Calculated properties

compound, symmetry, case, functional, net magnetization [μB per atom]
cubic MnS₂, Pa3̄, "-2.25% uniaxial strain along [111], other dimensions held", HSE, 0.3